DFT results

Calculations on Ba on Ga's site in ZnInGaO4 (R3m) with DFT-HSE06 yield a nearest-neighbour Ba–O distance, charge state 0 of 2.31 Å, an off-center distance of the Ba dopant, charge state 0 of 0.10 Å, a nearest-neighbour Ba–O distance, charge state -1 of 2.35 Å and an off-center distance of the Ba dopant, charge state -1 of 0.36 Å.